Relaxed structures from a DFT study of these cases:
- an O vacancy with added F near the interface of amorphous Al2O3 on amorphous SiO2
- an O vacancy near the interface of amorphous Al2O3 on amorphous SiO2

They can include metastable forms and reference structures, such as a clean host or a free molecule. Learned potentials proposed many of the starting structures, and made any amorphous part.

A periodic cell (Al52O147Si35, charge +1, net moment 1 μB), relaxed in r2SCAN:
234
Lattice="11 0 0 0 11 0 0 0 24.3453" pbc="T T T"
Al 5.279 1.01 0.129
Si 7.205 7.393 0.093
Al 2.481 2.982 0.154
O 3.014 6.353 0.23
Al 6.162 3.891 0.273
Si 8.967 5.173 0.346
O 4.283 8.727 0.265
O 1.062 1.977 0.398
O 4.042 2.184 0.518
O 2.491 10.317 0.563
Al 0.998 0.221 0.762
Al 10.5 2.8 0.854
O 7.708 4.357 1.05
O 9.29 1.635 1.129
O 8.166 8.334 1.118
Al 9.905 7.753 1.19
O 9.55 6.045 1.62
Al 3.905 9.947 1.604
O 5.158 0.2 1.717
O 1.94 8.013 1.656
O 2.647 3.754 1.788
O 5.531 3.962 1.94
Al 2.394 6.307 1.928
Al 4.151 2.965 2.225
O 10.904 3.514 2.415
O 0.686 10.84 2.494
Al 8.516 1.229 2.58
O 10.557 8.504 2.583
O 5.837 8.334 2.709
Al 7.459 9.032 2.705
O 7.499 10.787 2.745
Al 7.144 4.092 2.925
O 1.161 5.538 2.902
Al 1.293 9.152 2.872
Al 10.304 5.14 2.962
O 7.104 2.237 3.099
Al 1.492 3.685 3.21
Al 5.337 6.78 3.192
O 3.125 9.824 3.169
Al 5.932 0.848 3.267
O 3.626 6.439 3.268
O 8.738 4.395 3.645
O 4.426 1.989 3.651
Al 0.357 0.838 3.915
O 9.636 1.32 3.942
O 1.675 1.982 3.875
O 6.323 5.529 3.911
O 8.373 8.315 4.006
O 10.177 6.232 4.322
Al 10.213 7.959 4.307
O 2.736 4.061 4.45
O 1.008 8.497 4.505
O 5.547 10.771 4.649
Al 3.853 10.258 4.702
Al 2.973 5.73 4.87
Al 3.15 2.319 5.001
Al 9.133 5.153 5.33
Al 9.426 2.337 5.392
O 10.877 3.307 5.386
O 0.264 10.856 5.436
O 2.988 0.509 5.598
O 3.548 8.766 5.619
Al 7.89 8.18 5.728
O 4.411 5.673 5.828
Al 6.232 5.871 5.782
O 8.364 3.604 6.013
O 7.988 6.354 5.984
O 6.068 7.698 5.994
Al 1.858 8.293 5.998
O 7.984 10.003 6.035
O 9.831 8.322 6.135
O 1.983 6.558 6.195
Al 6.514 10.979 6.201
Al 9.698 10.386 6.418
Al 1.591 0.119 6.591
O 6.552 1.62 6.572
O 9.5 1.197 6.713
O 3.535 2.926 6.682
O 10.28 5.446 6.721
Al 4.735 8.464 6.877
Al 0 3.908 7.01
O 6.108 4.541 7.02
Al 7.126 3.11 7.138
O 5.641 9.916 7.235
Al 4.346 4.504 7.285
O 1.68 9.491 7.356
Al 9.813 6.874 7.621
O 1.266 1.434 7.688
O 1.568 4.204 7.668
Al 1.852 5.905 7.959
Al 2.523 2.768 8.249
O 10.119 10.448 8.163
Al 10.508 1.283 8.325
O 10.132 3.082 8.347
O 3.588 5.845 8.343
O 0.442 6.954 8.465
O 8.75 8.094 8.491
O 3.994 8.726 8.502
O 8.706 5.667 8.744
O 7.376 3.251 8.938
O 4.266 3.57 8.967
Al 2.437 9.374 9.015
Al 5.709 9.582 8.991
Al 8.934 9.683 9.216
Al 8.991 4.017 9.332
O 7.322 10.369 9.307
Al 7.743 6.975 9.406
O 6.214 7.888 9.6
O 5.054 0.098 9.693
Al 5.849 3.622 9.819
O 1.919 2.708 9.93
O 2.43 10.856 9.955
Al 3.745 5.308 10.138
O 1.754 5.449 10.091
O 10.832 1.012 10.163
Al 0.671 6.881 10.246
O 1.905 8.194 10.296
O 5.632 5.264 10.384
Al 6.669 0.631 10.498
Al 1.575 1.223 10.821
O 9.522 9.849 10.823
O 8.294 1.211 10.907
O 9.809 4.139 10.873
O 5.911 2.388 11.092
O 7.778 6.736 11.137
O 4.01 6.841 11.125
Al 4.031 10.829 11.102
Si 9.65 0.396 11.194
Al 1.494 3.949 11.244
Al 5.866 6.954 11.225
O 10.31 7.253 11.176
Si 2.946 7.97 11.611
O 3.304 4.149 11.656
O 3.716 9.306 11.842
O 5.807 10.919 11.929
O 3.062 0.949 12.078
Si 9.053 7.067 12.147
O 0.935 2.368 12.188
O 7.6 3.969 12.182
Si 9.18 4.278 12.367
O 0.896 4.992 12.542
Si 6.436 2.964 12.578
O 10.191 0.605 12.704
O 2 7.39 12.763
O 6.024 7.77 12.779
O 9.257 5.737 13.037
O 8.595 8.251 13.137
Si 10.779 1.996 13.309
O 5.31 3.886 13.291
Si 3.701 4.027 13.255
O 9.724 3.185 13.394
Si 6.099 0.251 13.489
O 6.856 1.701 13.5
Si 1.631 5.992 13.544
Si 3.24 1.099 13.713
Si 7.098 8.423 13.784
O 3.122 2.69 13.986
O 3.056 5.306 14.017
O 6.915 10.028 14.103
O 4.66 0.495 14.18
O 2.145 0.224 14.502
O 0.668 6.415 14.749
O 0.148 1.74 14.852
O 7.064 7.741 15.248
Si 1.058 0.658 15.625
Si 10.986 6.547 16.19
O 0.247 10.406 16.199
O 9.797 5.468 16.427
O 10.353 8.021 16.439
Si 6.871 7.872 16.837
O 1.801 1.368 16.851
O 5.396 7.315 17.204
O 1.149 6.308 17.276
Si 10.688 9.353 17.289
O 7.09 9.451 17.293
O 8.193 1.215 17.64
O 7.799 6.767 17.572
Si 8.839 5.554 17.739
O 1.653 3.779 17.759
O 8.184 4.051 17.935
O 3.208 8.342 17.921
O 9.438 9.977 18.088
Si 7.963 10.609 18.082
Si 1.812 2.245 18.182
Si 1.862 5.289 18.282
O 3.429 5.711 18.282
Si 4.234 7.133 18.274
O 0.71 8.979 18.476
Si 8.004 2.568 18.587
O 3.232 2.025 18.933
O 9.754 6.075 18.98
Si 2.21 8.981 19.011
O 0.682 1.705 19.248
O 6.5 2.319 19.191
O 2.624 10.497 19.297
O 7.235 10.793 19.542
O 1.142 5.351 19.747
O 4.781 7.294 19.815
O 9.016 2.544 19.889
Si 3.275 0.788 19.978
Si 6.298 0.994 20.119
O 4.795 0.475 20.3
Si 10.685 5.848 20.279
O 2.383 8.075 20.351
Si 0.719 1.401 20.856
Si 3.757 7.565 21.044
O 9.789 4.815 21.142
O 2.298 1.179 21.245
Si 9.585 3.25 21.242
O 10.944 7.031 21.316
O 10.816 0.167 21.37
O 6.654 1.423 21.616
O 0.046 2.655 21.624
O 3.589 6.278 22.003
O 4.339 8.771 21.965
O 9.825 9.041 22.327
O 8.525 2.993 22.46
Si 0.019 7.956 22.624
Si 10.018 10.596 22.677
Si 7.676 1.672 22.794
O 8.596 0.367 22.94
O 1.538 8.459 22.9
O 2.649 4.113 23.249
Si 3.623 5.387 23.349
O 6.553 8.35 23.33
Si 5.16 9.179 23.264
O 5.363 10.75 23.353
O 5.15 4.901 23.671
O 8.16 6.252 23.754
O 6.624 2.148 24.063
O 10.634 7.319 24.062
O 10.825 10.607 24.055
O 10.103 4.187 24.211
Al 2.465 8.401 24.335

A periodic cell (Al52O147Si35, charge +1, net moment 1 μB), relaxed in r2SCAN:
234
Lattice="11 0 0 0 11 0 0 0 24.3453" pbc="T T T"
Al 5.261 0.989 0.131
O 2.915 6.368 0.13
Si 7.157 7.36 0.128
Al 2.463 2.954 0.161
Al 6.149 3.889 0.288
O 4.272 8.707 0.294
O 1.04 1.955 0.388
Si 8.957 5.161 0.357
O 4.01 2.143 0.52
O 2.478 10.308 0.555
Al 0.981 0.204 0.756
Al 10.487 2.78 0.863
O 9.274 1.618 1.141
O 7.705 4.341 1.062
Al 9.855 7.75 1.223
O 8.098 8.279 1.198
O 9.558 6.02 1.633
O 1.875 8.011 1.623
Al 3.876 9.933 1.611
O 5.141 0.181 1.727
O 2.637 3.716 1.805
Al 2.319 6.291 1.831
O 5.543 3.877 1.949
Al 4.146 2.924 2.22
O 10.934 3.487 2.413
O 0.688 10.846 2.5
Al 8.501 1.18 2.584
O 10.527 8.515 2.605
Al 7.383 8.972 2.796
O 7.471 10.743 2.76
Al 7.157 4.078 2.939
O 1.155 5.519 2.923
O 5.79 8.253 2.94
Al 1.27 9.14 2.87
Al 10.308 5.104 2.968
O 7.113 2.204 3.138
O 3.553 6.362 3.065
Al 1.51 3.69 3.24
O 3.099 9.819 3.18
Al 5.934 0.826 3.271
Al 5.201 6.728 3.52
O 4.4 1.964 3.667
O 8.789 4.297 3.673
Al 0.35 0.844 3.915
O 9.63 1.309 3.942
O 1.659 2.005 3.939
O 6.435 5.486 3.886
O 8.378 8.364 4.096
O 10.158 6.241 4.295
Al 10.194 7.968 4.325
O 2.787 4.08 4.518
O 1.01 8.482 4.516
Al 2.966 5.803 4.73
Al 3.847 10.28 4.701
O 5.54 10.789 4.674
Al 3.15 2.31 5.023
Al 9.38 2.405 5.327
Al 9.15 5.169 5.318
O 4.571 6.289 5.273
O 10.837 3.377 5.36
O 0.249 10.852 5.436
O 2.972 0.519 5.62
O 3.557 8.82 5.651
Al 6.283 5.967 5.761
Al 7.935 8.224 5.835
O 8.023 6.364 5.968
Al 1.884 8.289 5.997
O 8.356 3.662 6.063
O 7.971 10.058 6.1
Al 6.488 0.028 6.228
O 2.041 6.541 6.163
O 9.845 8.333 6.178
O 6.225 7.752 6.353
Al 9.678 10.467 6.407
Al 1.571 0.092 6.591
O 6.51 1.68 6.577
O 9.495 1.27 6.675
O 10.298 5.496 6.718
O 3.49 2.885 6.774
O 5.926 4.555 6.832
Al 4.749 8.515 6.906
Al 10.941 3.934 6.997
Al 7.065 3.182 7.107
O 5.552 10.036 7.271
O 1.668 9.476 7.373
Al 4.332 4.313 7.489
Al 9.837 6.92 7.623
O 1.203 1.407 7.684
O 1.512 4.187 7.679
Al 1.861 5.886 7.898
Al 2.357 2.705 8.238
O 10.081 10.509 8.155
Al 10.45 1.316 8.319
O 3.613 5.779 8.25
O 10.108 3.113 8.358
O 0.484 6.945 8.464
O 8.772 8.134 8.507
O 3.992 8.718 8.533
O 8.699 5.719 8.726
O 7.334 3.357 8.905
Al 2.434 9.372 9.032
Al 5.695 9.622 9.008
O 4.337 3.567 9.105
Al 8.92 9.726 9.216
Al 8.971 4.075 9.315
O 7.31 10.408 9.316
Al 7.745 7.029 9.408
O 6.223 7.943 9.645
O 5.046 0.122 9.747
O 1.926 2.7 9.944
Al 5.907 3.65 9.939
O 2.419 10.854 9.976
O 1.818 5.441 10.09
O 10.823 1.042 10.163
Al 3.773 5.305 10.163
Al 0.705 6.863 10.246
O 1.911 8.195 10.319
O 5.66 5.306 10.429
Al 6.664 0.637 10.543
Al 1.563 1.216 10.843
O 9.516 9.877 10.822
O 8.29 1.241 10.912
O 9.739 4.168 10.874
O 7.801 6.765 11.137
O 4.018 6.855 11.126
Al 4.025 10.831 11.142
Si 9.646 0.424 11.196
O 5.941 2.395 11.172
Al 5.884 6.994 11.245
O 10.341 7.259 11.17
Al 1.538 3.949 11.265
Si 2.951 7.974 11.632
O 3.33 4.143 11.697
O 3.719 9.308 11.876
O 5.816 10.921 11.976
O 3.048 0.944 12.111
Si 9.079 7.093 12.143
O 0.939 2.384 12.194
O 7.578 3.998 12.274
Si 9.166 4.306 12.386
O 0.903 5.013 12.521
O 10.192 0.628 12.704
Si 6.444 2.961 12.671
O 2.017 7.392 12.792
O 6.041 7.779 12.808
O 9.273 5.767 13.042
O 8.615 8.276 13.135
Si 10.781 2.014 13.318
Si 3.694 4.017 13.307
O 9.738 3.213 13.398
O 5.3 3.863 13.377
Si 6.102 0.244 13.539
O 6.873 1.689 13.57
Si 1.622 5.995 13.557
Si 3.229 1.089 13.747
Si 7.124 8.424 13.808
O 3.097 2.68 14.02
O 3.033 5.294 14.052
O 6.919 10.022 14.149
O 4.655 0.497 14.211
O 2.135 0.212 14.532
O 0.641 6.408 14.749
O 0.146 1.745 14.857
O 7.105 7.725 15.262
Si 1.04 0.657 15.646
Si 10.966 6.543 16.196
O 0.22 10.409 16.211
O 9.775 5.465 16.435
O 10.336 8.019 16.442
Si 6.869 7.864 16.847
O 1.775 1.37 16.871
O 5.38 7.325 17.183
O 1.136 6.304 17.273
Si 10.673 9.346 17.302
O 7.086 9.443 17.302
O 7.772 6.75 17.596
O 8.186 1.203 17.652
O 1.666 3.785 17.77
Si 8.825 5.545 17.754
O 8.177 4.038 17.949
O 3.208 8.372 17.925
O 9.428 9.965 18.11
Si 7.954 10.599 18.099
Si 1.805 2.251 18.201
Si 1.854 5.299 18.291
O 3.416 5.737 18.289
Si 4.229 7.155 18.27
O 0.703 8.962 18.477
Si 7.992 2.556 18.601
O 3.226 2.012 18.942
O 9.745 6.078 18.983
Si 2.198 8.978 19.025
O 6.484 2.304 19.194
O 0.673 1.728 19.271
O 2.579 10.496 19.34
O 7.222 10.783 19.554
O 1.127 5.357 19.751
O 4.792 7.316 19.804
O 8.999 2.529 19.905
Si 3.258 0.785 19.998
Si 6.28 0.981 20.126
O 4.779 0.452 20.301
Si 10.669 5.848 20.288
O 2.381 8.049 20.347
Si 0.709 1.414 20.879
Si 3.757 7.535 21.038
O 9.766 4.81 21.135
O 2.291 1.2 21.265
Si 9.561 3.248 21.255
O 10.916 7.023 21.336
O 10.814 0.171 21.38
O 6.626 1.419 21.623
O 0.021 2.658 21.649
O 3.592 6.207 21.94
O 4.315 8.713 22.008
O 9.792 9.05 22.309
O 8.489 3.004 22.463
Si 10.98 7.967 22.634
Si 9.999 10.598 22.677
Si 7.651 1.676 22.798
O 8.583 0.381 22.934
O 1.498 8.475 22.888
O 2.622 4.079 23.249
Si 3.588 5.362 23.318
Si 5.151 9.153 23.29
O 6.558 8.351 23.355
O 5.334 10.728 23.355
O 5.106 4.885 23.698
O 8.145 6.244 23.779
O 6.601 2.137 24.068
O 10.585 7.355 24.081
O 10.796 10.593 24.061
O 10.092 4.171 24.219
Al 2.444 8.393 24.312

A periodic cell (Al52O147Si35, charge +1, net moment 1 μB), relaxed in r2SCAN:
234
Lattice="11 0 0 0 11 0 0 0 24.3453" pbc="T T T"
Al 5.436 1.059 0.111
Al 2.552 2.879 0.097
O 0.971 2.091 0.261
O 3.743 9 0.253
Al 6.173 5.021 0.387
O 3.162 6.161 0.399
O 4.257 2.316 0.487
Si 8.861 5.299 0.457
Si 6.876 7.571 0.586
O 2.209 10.833 0.72
Al 10.529 2.964 0.816
Al 0.507 0.508 1.015
Al 9.928 7.847 1.137
O 8.216 8.46 1.095
O 7.664 4.391 1.229
O 9.763 1.439 1.302
O 1.639 8.222 1.527
Al 3.651 10.29 1.545
O 5.133 0.224 1.716
O 2.636 3.621 1.728
O 9.504 6.161 1.691
Al 2.364 6.597 1.86
O 5.334 4.58 1.977
Al 4.255 3.151 2.113
O 6.175 7.845 2.202
O 10.913 3.648 2.386
Al 8.555 1.228 2.565
O 10.411 8.613 2.62
Al 7.585 9.056 2.706
O 7.5 10.808 2.732
O 0.514 10.968 2.722
O 1.191 5.665 2.797
Al 5.326 6.289 2.821
O 7.095 2.301 2.931
Al 1.16 9.302 2.917
Al 7.263 4.126 3.029
Al 10.363 5.265 2.978
Al 1.56 3.787 3.099
O 3.039 9.895 3.139
Al 5.898 0.919 3.217
O 3.632 6.612 3.23
O 4.494 2.169 3.574
O 8.843 4.429 3.709
O 1.678 2.106 3.85
O 9.492 1.381 4.045
O 6.39 5.481 4.008
Al 0.28 1.078 4.109
O 8.291 8.312 4.08
Al 10.164 8.027 4.344
O 2.743 4.198 4.386
O 10.21 6.3 4.371
O 0.956 8.572 4.514
O 5.508 10.811 4.586
Al 3.798 10.319 4.666
Al 3.005 5.863 4.819
Al 3.148 2.438 4.939
Al 9.128 5.204 5.357
O 10.896 3.012 5.534
O 0.215 10.959 5.537
O 2.96 0.591 5.554
Al 9.309 2.286 5.556
O 3.528 8.828 5.59
O 4.402 5.751 5.828
Al 6.22 5.944 5.807
Al 7.876 8.228 5.82
Al 1.835 8.358 5.99
O 8.354 3.665 6.062
O 8.02 6.402 6.071
O 6.089 7.75 6.103
O 7.952 10.043 6.068
Al 6.485 0.031 6.162
O 1.971 6.623 6.163
O 9.814 8.392 6.151
O 6.564 1.701 6.42
Al 9.678 10.385 6.497
Al 1.602 0.184 6.613
O 3.513 2.995 6.637
O 10.315 5.386 6.71
O 9.37 1.163 6.88
Al 4.708 8.538 6.862
O 6.08 4.603 7.041
Al 7.072 3.162 7.142
Al 0 3.828 7.056
O 5.577 10.021 7.221
Al 4.313 4.556 7.266
O 1.692 9.539 7.353
Al 9.772 6.801 7.636
O 1.557 4.215 7.686
O 1.27 1.452 7.751
Al 1.817 5.927 7.891
O 10.152 10.405 8.229
Al 2.531 2.796 8.271
O 3.536 5.855 8.343
Al 10.499 1.257 8.398
O 10.123 3.061 8.41
O 0.412 6.935 8.455
O 8.738 8.071 8.492
O 3.989 8.751 8.495
O 8.693 5.636 8.746
O 7.328 3.244 8.939
O 4.236 3.558 8.942
Al 2.429 9.397 9.017
Al 5.705 9.6 8.975
Al 8.937 9.652 9.256
O 7.326 10.358 9.307
Al 8.96 3.986 9.365
Al 7.716 6.955 9.395
O 6.2 7.889 9.578
O 5.06 0.107 9.702
Al 5.799 3.613 9.83
O 1.908 2.722 9.953
O 2.438 10.87 9.964
Al 3.69 5.327 10.141
O 1.731 5.452 10.14
O 10.837 0.989 10.216
Al 0.653 6.879 10.239
O 1.877 8.208 10.278
O 5.587 5.263 10.37
Al 6.672 0.622 10.51
Al 1.583 1.232 10.842
O 8.295 1.212 10.909
O 9.789 4.128 10.896
O 9.49 9.84 10.874
O 5.899 2.381 11.104
O 7.749 6.712 11.124
O 3.981 6.864 11.099
Al 4.032 10.832 11.108
Si 9.639 0.388 11.238
Al 5.832 6.955 11.193
O 10.278 7.241 11.157
Al 1.481 3.948 11.27
Si 2.914 7.982 11.601
O 3.3 4.152 11.666
O 3.674 9.32 11.853
O 5.808 10.901 11.937
O 3.082 0.976 12.073
Si 9.024 7.055 12.136
O 0.928 2.355 12.214
O 7.591 3.955 12.204
Si 9.17 4.27 12.393
Si 6.43 2.946 12.593
O 0.883 4.961 12.585
O 1.966 7.376 12.737
O 5.977 7.782 12.731
O 10.161 0.611 12.75
O 9.242 5.738 13.04
O 8.549 8.232 13.126
Si 10.775 1.998 13.342
O 5.306 3.867 13.307
Si 3.699 4.03 13.264
O 9.72 3.188 13.427
Si 6.091 0.23 13.501
O 6.859 1.676 13.503
Si 1.63 5.986 13.549
Si 3.239 1.111 13.71
Si 7.045 8.389 13.765
O 3.111 2.699 14
O 3.067 5.322 14.015
O 6.874 9.988 14.124
O 4.654 0.503 14.185
O 2.137 0.217 14.464
O 0.683 6.42 14.758
O 0.167 1.75 14.882
O 6.961 7.622 15.184
Si 1.054 0.612 15.605
O 0.213 10.336 16.076
Si 10.998 6.468 16.201
O 9.812 5.37 16.38
O 10.383 7.937 16.498
Si 6.852 7.756 16.783
O 1.802 1.224 16.881
O 7.13 9.34 17.151
Si 10.714 9.33 17.241
O 1.157 6.181 17.275
O 5.399 7.246 17.271
O 7.798 6.642 17.478
O 8.117 1.127 17.574
Si 8.823 5.422 17.672
O 1.721 3.65 17.783
O 8.152 3.928 17.881
O 3.211 8.293 17.949
O 9.449 9.946 18.015
Si 7.948 10.502 17.969
Si 1.91 2.116 18.202
Si 1.889 5.176 18.28
O 3.44 5.639 18.288
Si 4.22 7.074 18.326
O 0.777 9.116 18.427
Si 8.059 2.451 18.574
O 3.373 1.916 18.875
O 9.726 5.919 18.928
Si 2.244 8.991 19.032
O 0.842 1.562 19.325
O 6.689 2.191 19.433
O 2.789 10.44 19.435
O 7.198 10.576 19.405
O 9.226 2.428 19.73
O 1.143 5.244 19.731
O 4.697 7.229 19.885
Si 3.438 0.779 20.029
Si 6.476 0.775 20.214
Si 10.665 5.705 20.217
O 2.29 8.049 20.352
O 4.928 0.496 20.457
Si 0.918 1.331 20.941
O 9.828 4.663 21.111
Si 3.642 7.532 21.09
Si 9.625 3.093 21.162
O 10.838 6.938 21.217
O 2.512 1.284 21.293
O 0.053 2.492 21.645
O 0.293 10.975 21.581
O 7.075 0.747 21.693
O 3.352 6.275 22.037
O 4.268 8.735 21.979
O 8.479 2.84 22.28
O 9.814 9.004 22.282
Si 10.892 7.794 22.552
Si 10.311 10.444 22.751
Si 7.908 1.444 22.851
O 1.374 8.344 22.904
O 9.16 0.474 23.137
O 2.591 4.063 23.23
Si 3.526 5.367 23.36
Si 4.819 9.262 23.368
O 5.01 10.836 23.356
O 5.098 4.919 23.451
O 6.153 8.434 23.805
O 10.346 7.137 23.949
O 7.682 6.259 24.084
O 7.023 1.674 24.181
O 9.864 4.242 24.2
O 0.038 10.177 24.24
Al 1.85 9.179 24.323

A periodic cell (Al52O147Si35, charge +2), relaxed in r2SCAN:
234
Lattice="11 0 0 0 11 0 0 0 24.3453" pbc="T T T"
Al 5.25 1.088 0.119
O 4.459 8.742 0.121
Al 2.485 3.114 0.189
Al 6.188 4 0.209
Si 9.001 5.396 0.302
O 3.098 6.449 0.3
O 1.088 2.067 0.393
O 4.004 2.243 0.503
O 2.695 10.357 0.557
Al 1.203 0.297 0.746
Al 10.542 2.95 0.857
O 7.678 4.645 0.912
O 8.473 8.63 0.883
O 9.277 1.83 1.073
Al 10.088 7.84 1.307
O 5.24 0.31 1.713
O 9.535 6.201 1.654
O 2.095 8.158 1.67
Al 4.242 9.816 1.67
O 2.71 3.858 1.831
O 5.595 3.94 1.868
Al 2.539 6.473 2.023
Al 4.193 3.006 2.202
O 10.983 3.657 2.418
O 5.804 8.591 2.438
O 0.883 -0.001 2.485
Al 8.557 1.369 2.537
Al 7.519 9.179 2.458
O 10.725 8.696 2.603
O 7.57 10.911 2.672
Al 7.112 4.223 2.898
O 1.221 5.704 2.897
Al 1.484 9.305 2.901
Al 10.32 5.245 2.961
O 7.162 2.349 3.146
O 3.271 9.916 3.163
Al 5.988 0.953 3.278
Al 1.577 3.897 3.255
O 3.715 6.719 3.429
Al 5.442 7.242 3.545
O 8.72 4.535 3.604
O 4.468 2.102 3.674
O 8.387 8.311 3.699
O 6.24 5.604 3.848
Al 0.451 0.995 3.88
O 9.726 1.451 3.854
O 1.718 2.206 3.952
O 10.199 6.334 4.334
Al 10.347 8.064 4.254
O 2.872 4.295 4.51
O 1.134 8.548 4.488
Al 3.88 10.385 4.726
O 5.569 10.873 4.652
Al 3.204 2.468 5.019
Al 3.076 5.962 4.985
O 6.022 7.84 5.189
Al 9.416 2.449 5.3
O 10.808 3.504 5.342
Al 9.113 5.253 5.317
Al 7.93 8.306 5.422
O 0.339 10.966 5.359
O 3.03 0.643 5.617
O 3.521 8.892 5.603
Al 6.261 5.885 5.653
O 7.991 10.114 5.793
O 9.818 8.571 5.896
O 8.287 3.657 5.953
O 7.918 6.504 5.974
Al 1.857 8.4 6.039
O 4.484 6.228 6.117
Al 6.499 10.912 6.222
O 1.99 6.667 6.305
Al 9.702 10.461 6.258
Al 1.609 0.212 6.567
O 9.52 1.28 6.589
O 3.486 3.076 6.702
O 10.199 5.516 6.747
Al 4.726 8.198 6.656
O 6.493 1.523 6.752
O 6.005 4.485 6.791
Al 10.94 3.969 7.01
Al 7.069 3.085 7.092
O 5.848 9.519 7.11
Al 4.352 4.544 7.417
O 1.645 9.594 7.363
O 1.234 1.513 7.66
O 1.485 4.264 7.713
Al 9.777 6.756 7.851
Al 1.832 5.942 8.043
O 10.037 10.505 8.04
Al 10.464 1.309 8.253
Al 2.462 2.826 8.254
O 10.06 3.102 8.315
O 3.97 8.654 8.341
O 3.549 5.801 8.463
O 8.749 8.066 8.482
O 0.407 6.944 8.568
O 8.665 5.651 8.832
O 7.306 3.319 8.89
Al 5.663 9.431 8.893
O 4.283 3.526 8.978
Al 2.473 9.372 8.97
Al 8.916 9.694 9.113
O 7.273 10.278 9.225
Al 8.935 3.973 9.366
Al 7.724 7 9.464
O 6.16 7.804 9.616
O 5.016 10.943 9.64
O 1.898 2.72 9.937
Al 5.824 3.588 9.862
O 2.429 10.839 9.941
O 10.821 1.008 10.093
Al 3.706 5.292 10.248
O 1.725 5.451 10.181
O 1.94 8.2 10.279
Al 6.636 0.524 10.421
Al 0.686 6.904 10.355
O 5.587 5.216 10.462
O 9.517 9.83 10.719
Al 1.558 1.206 10.79
O 8.263 1.172 10.754
O 9.792 4.101 10.884
Si 9.625 0.378 11.098
O 5.878 2.314 11.078
Al 4.012 10.788 11.096
O 7.754 6.732 11.18
O 4.002 6.839 11.185
O 10.286 7.236 11.232
Al 1.444 3.92 11.281
Al 5.85 6.903 11.283
Si 2.928 7.971 11.635
O 3.268 4.119 11.688
O 3.666 9.31 11.925
O 5.802 10.86 11.892
O 3.047 0.937 12.064
O 7.564 3.916 12.136
O 0.89 2.314 12.172
Si 9.03 7.039 12.197
Si 9.14 4.236 12.372
O 10.109 0.576 12.627
Si 6.412 2.9 12.559
O 0.852 4.913 12.618
O 1.912 7.326 12.697
O 6.009 7.711 12.84
O 9.206 5.687 13.06
O 8.584 8.227 13.181
Si 10.717 1.938 13.274
O 5.289 3.813 13.294
Si 3.681 3.997 13.283
O 9.668 3.131 13.389
Si 6.086 0.204 13.457
O 6.871 1.639 13.461
Si 1.6 5.955 13.563
Si 3.22 1.08 13.702
Si 7.083 8.383 13.831
O 3.077 2.668 14
O 3.046 5.298 14.025
O 4.652 0.489 14.139
O 6.872 9.986 14.116
O 2.149 0.213 14.535
O 0.085 1.661 14.81
O 0.656 6.431 14.766
O 7.092 7.706 15.298
Si 1.042 0.665 15.63
Si 0.005 6.535 16.223
O 0.257 10.421 16.26
O 9.795 5.485 16.48
O 10.42 8.015 16.533
O 1.74 1.473 16.83
Si 6.879 7.836 16.883
O 5.415 7.218 17.216
O 1.171 6.204 17.274
O 7.077 9.423 17.323
Si 10.711 9.372 17.355
O 8.205 1.195 17.675
O 7.837 6.787 17.668
Si 8.85 5.543 17.797
O 8.176 4.046 17.937
O 3.132 8.094 17.874
O 1.372 3.72 18.08
O 9.426 9.948 18.142
Si 7.949 10.587 18.104
O 3.453 5.509 18.232
Si 4.227 6.954 18.242
Si 1.663 2.156 18.267
Si 1.852 5.24 18.345
O 0.76 9.073 18.55
Si 8.02 2.568 18.596
Si 2.305 8.959 18.941
O 3.076 2.019 19.049
O 2.958 10.426 18.988
O 9.749 5.979 19.097
O 0.568 1.355 19.222
O 6.524 2.332 19.217
O 7.182 10.775 19.545
O 1.264 5.611 19.828
O 4.749 7.155 19.784
Si 3.279 0.68 19.932
O 9.061 2.589 19.88
Si 6.311 1.014 20.146
Si 10.756 5.863 20.349
O 4.788 0.607 20.415
O 2.47 8.24 20.389
Si 0.62 1.026 20.822
Si 3.825 7.619 21.026
O 2.184 0.716 21.167
Si 9.701 3.158 21.256
O 10.13 4.689 21.253
O 10.819 7.121 21.4
O 10.659 10.821 21.414
O 6.811 1.399 21.609
O 0.042 2.312 21.621
O 4.575 8.811 21.837
O 3.542 6.428 22.07
O 8.642 2.97 22.489
Si 0.161 7.876 22.755
O 9.544 8.906 22.795
Si 7.712 1.716 22.858
O 1.588 8.56 22.913
Si 9.964 10.592 22.864
O 8.576 0.362 23.136
O 6.831 8.646 23.135
Si 5.323 9.28 23.159
O 2.614 4.251 23.286
O 5.414 10.857 23.317
Si 3.633 5.495 23.388
O 5.151 4.966 23.609
O 8.422 6.545 23.6
Si 8.234 8.154 23.653
O 6.618 2.24 24.04
O 10.952 10.614 24.1
O 10.13 4.362 24.239
O 10.872 7.302 24.213
Al 2.612 8.538 24.339
